Simulation summary

At the GGA-PBEsol level, Ti diffusion along the Σ9 (114)[1-10] symmetric tilt grain boundary in bcc Mo (remark: the same calculation in r2SCAN missed its lab check) shows a segregation energy from the Mo lattice interior, most stable bulk site as reference (negative = stable segregation) of -0.20 eV.